ωB97M-V//r²SCAN+rVV10 predicts that NiCp2 adsorbed on α-cristobalite SiO2(101) with 2.4 OSiMe3 and 2.4 OH per nm² (coverage 0.61 per nm², reacted: NiC11H13 (with CH3 from the surface, on Si), 2 Ni-C bonds opened) (remark: not checked against measurements; one of several forms of this termination; other products may be lower) has a reaction energy for chemisorption from the gas, with reaction at the surface (negative = exothermic) of -0.23 eV.
RPBE-D3//r²SCAN+rVV10 gives AlHMe2 adsorbed on Si(100)-(2×1), with one H on each dimer atom (coverage 0.85 per nm², reacted: 1 of its H on 1 Si, its Al on 1 Si, inserted into a surface bond, and in the surface 1 Si-Si bond opened) (remark: not checked against measurements; counts from the monomer, though the vapour can be largely dimers; other products may be lower) a reaction energy for chemisorption from the gas, with reaction at the surface (negative = exothermic) of -0.77 eV.
r²SCAN+rVV10 gives InMe3 adsorbed on Ir(111), with a quarter layer of O in fcc hollows (2×2) (coverage 0.98 per nm², reacted: split into InCH3 (on Ir) and 2 × CH3 (on Ir), 2 In-C bonds opened) (remark: not checked against measurements; other products may be lower) a reaction energy for chemisorption from the gas, with reaction at the surface (negative = exothermic) of -3.85 eV.
rev-vdW-DF2 predicts that SiH2Cl2 adsorbed on bare Ti(0001) (coverage 0.84 per nm², reacted: split into SiH (on Ti), H (on Ti) and 2 × Cl (on Ti), 1 Si-H and 2 Si-Cl bonds opened) (remark: the same calculation in r2SCAN+rVV10 missed its lab check; the program warned about an electronic state) has a reaction energy for chemisorption from the gas, with reaction at the surface (negative = exothermic) of -6.47 eV.
r²SCAN+rVV10 gives Si₂Cl₆ on Ru(0001) bearing a (2×2) quarter layer of O at hcp sites (coverage 0.99 per nm², reacted: split into Si2Cl4 (on O and Ru) and 2 × Cl (on Ru), 2 Si-Cl bonds opened) (remark: not checked against measurements; other products may be lower) a reaction energy for chemisorption from the gas, with reaction at the surface (negative = exothermic) of -4.05 eV.
r²SCAN+rVV10 predicts that NH₂ on Si₀.₅Ge₀.₅(100) where every dimer has OH on its Si atom and H on its Ge atom, these alternating sides along the row (coverage 0.82 per nm², reacted: NH3 (with H from the surface, unbound)) (remark: not checked against measurements; one random arrangement of the alloy; other products may be lower) has a reaction energy for chemisorption from the gas, with reaction at the surface (negative = exothermic) of -2.32 eV.
RPBE-D3//r²SCAN+rVV10 predicts that ZnMe2 adsorbed on bare Ge(100), with buckled dimers (p(2×2)) (coverage 0.78 per nm², reacted: split into ZnCH3 (on Ge) and CH3 (on Ge), 1 Zn-C bond opened) (remark: the same calculation in r2SCAN+rVV10 missed its lab check; other products may be lower) has a reaction energy for chemisorption from the gas, with reaction at the surface (negative = exothermic) of -1.52 eV.
RPBE-D3//r²SCAN+rVV10 gives acetic acid adsorbed on bare monoclinic HfO2(-111) (coverage 0.76 per nm², reacted: split into C2H3O2 (on Hf) and H (on O), 1 O-H bond opened) (remark: other products may be lower) a reaction energy for chemisorption from the gas, with reaction at the surface (negative = exothermic) of -2.26 eV.
vdW-DF2 gives N₂H₄ adsorbate on the unpassivated Ta-terminated θ-TaN(0001) surface (coverage 1.12 per nm², reacted: split into 2 × NH2 (on Ta), 1 N-N bond opened) (remark: the same calculation in r2SCAN+rVV10 missed its lab check; the surface is metastable, as it has a lower form; other products may be lower) a reaction energy for chemisorption from the gas, with reaction at the surface (negative = exothermic) of -4.94 eV.
HSE06-D3//r²SCAN+rVV10 predicts that SiH2Cl2 adsorbed on fluorinated bixbyite In2O3(111), with 3.4 bridging F per nm² (coverage 0.56 per nm², reacted: split into SiH2Cl (on O) and Cl (on In), 1 Si-Cl bond opened) (remark: not checked against measurements; other products may be lower) has a reaction energy for chemisorption from the gas, with reaction at the surface (negative = exothermic) of -1.87 eV.
rev-vdW-DF2//r²SCAN+rVV10 gives NF3 adsorbed on fluorinated wurtzite ZnO(10-10), with 11.9 F per nm² (coverage 0.75 per nm², reacted: split into NO (with O from the surface, unbound) and 3 × F (on Zn), 3 F-N bonds opened) (remark: not checked against measurements; the surface is metastable, as it has a lower form; other products may be lower) a reaction energy for chemisorption from the gas, with reaction at the surface (negative = exothermic) of -3.93 eV.
rev-vdW-DF2 predicts that XeF2 adsorbed on TiN(111), with a full layer of O in the places of the next N, and H on one O in three (coverage 1.08 per nm², reacted: split into Xe (unbound) and 2 × F (on Ti), 2 Xe-F bonds opened) (remark: not checked against measurements; an idealized termination) has a reaction energy for chemisorption from the gas, with reaction at the surface (negative = exothermic) of -6.16 eV.